DFT results

| Formula | Symmetry | System | Method | Remark | Result |
|---|---|---|---|---|---|
| triclinic BaBi7O48Sc7Sr16W | P-1, no. 2 | - | HSE06 | - | formation energy -2.48 eV atom⁻¹ |
| Li3Ni6Cu3Si4 | F-43m | - | r2SCAN | - | net spin moment 0.00 μB/atom |
| rhombohedral Ac-Sn compound AcSn3 (01-12) surface | R-3m, no. 166 | - | r2SCAN | - | surface formation energy 0.57 J m-2 |
| cubic BeAl2O4 (beryllium aluminum oxide) | Fd-3m, no. 227 | - | r2SCAN | - | net spin moment 0.00 μB/atom |
| Ta2W2As | Imm2 | - | r2SCAN | with most of the surface rearranged | equilibrium crystal shape (ECS) elongation 1; particle flatness (Wulff model) 1.67; dominant facet family's share of the equilibrium crystal shape (ECS) area 43 %; mean surface energy of the equilibrium morphology 1.95 J m-2; nanoparticle formation energy (size 5 nm) 0.114 eV atom⁻¹; sphericity (Wulff construction) 0.86 |
| rhombohedral Zr-Re-Be compound Zr3Re5Be | R-3, no. 148 | - | r2SCAN | - | net spin moment 0.00 μB/atom |
| monoclinic FO3Tc | P21/c, no. 14 | - | r2SCAN+rVV10 | - | formation energy -1.61 eV atom⁻¹ |
| monoclinic Ag3AlIn2Mg4S10 | C2, no. 5 | - | HSE06 | - | computed band gap E_g 2.43 eV |
| Li6MgSiAs4 | I-42m | - | r2SCAN | - | elastic shear modulus 36 GPa; E-modulus 84 GPa |
| orthorhombic BeGaN3Si (101) surface | C222, no. 21 | - | r2SCAN | - | surface formation energy 2.36 J m-2 |
| Cs2PtHfTe4 | P2/m | - | r2SCAN | - | V/N 37.5 Å^3/atom |
| NbSbO5 | P-1 | - | r2SCAN | - | calculated density 5.88 g/cm³; formation energy with respect to competing phases -28 meV atom⁻¹; atomisation energy per atom 5.49 eV atom⁻¹ |
| Pt2BiSb3 | R-3 | - | r2SCAN | - | computed band gap E_g 0.00 eV |
| CuMnS2 | Pnma | (015) surface | r2SCAN | - | work function φ 5.48 eV |
| WC-type BRu (11-21) surface | - | - | RPBE | - | RPBE-calculated hydrogen adsorption energy ΔE_H* -0.35 eV |
| tetragonal Be3GeN5P | P-4, no. 81 | - | r2SCAN | - | V/N 8.3 Å^3/atom |
| hexagonal Pr3Nd2Ge3 (praseodymium neodymium germanide) | P63/mcm, no. 193 | (11-22) face | r2SCAN | - | surface formation energy 0.95 J m-2 |
| mullite-type Al4Bi2O9 (001) surface | - | - | r2SCAN | - | surface formation energy 0.89 J m-2 |
| Ta2W6CoAl | Cmmm | - | r2SCAN | - | magnetovolume expansion 0.31 %; degree of lattice deformation between the magnetic and nonmagnetic structures 0.10 % |
| tetragonal BaFLiTe | P4/nmm, no. 129 | - | r2SCAN+rVV10 | - | electron DOS mass 0.52 m_0; DOS effective mass m_d* for holes 3.76 m_0; smallest vertical gap to the next band up among states near the conduction band edge 0.38 eV; effective electron mass m_n* in the direction of lowest mass 0.47 m_0; maximum directional electron effective mass 0.73 m_0; absolute CBM offset between spin channels 0.00 eV |
| hexagonal Ba2Cu3Si (barium copper silicide) | P6/mmm, no. 191 | (20-21) face | r2SCAN | - | work function φ 2.85 eV |
| monoclinic Rh-Cu-Bi compound Rh2CuBi6 (001) surface | Cm, no. 8 | - | r2SCAN | - | surface formation energy 0.19 J m-2 |
| rhombohedral Ni-Pt compound Ni9Pt7 (0001) surface | R-3m, no. 166 | - | r2SCAN | on the Ni3Pt side of (0001), O next to Ni, H to Pt | r2SCAN E_act for H2O_ads dissociation 0.39 eV; r²SCAN transition state energy for dissociative chemisorption of H2O -0.18 eV; dissociative chemisorption energy of H2O with fragments on neighbouring sites at the r²SCAN level -1.54 eV |
| monoclinic Mn3O14P4Sr | P21/c, no. 14 | - | r2SCAN+U | - | calculated density 3.69 g/cm³; formation energy with respect to competing phases -1 meV atom⁻¹ |